First-principles data

[r²SCAN] low-density amorphous InGaZnO4 (4.75 g/cm³), Ga atom (bonded to 4 O; 2.78 Å from the defect) at interstitial H (charge -1; as a hydroxyl; nearest metals Zn at 2.6 Å, Zn at 2.6 Å, In at 2.7 Å, Ga at 2.8 Å and Ga at 3.1 Å) (remark: not checked against measurements; a learned potential made the glass; metals trap two of the electrons, and in HSE06 such forms are almost never as stable as charge +1; without the cell's charged background, about 0.2 eV higher per unit of positive charge; with the core hole its sign may differ): initial-state Ga 1s binding-energy shift (relative to its element's mean in the defect-free film) = 0.03 eV, initial-state Ga 1s binding-energy shift (relative to the same atom without the defect) = -0.40 eV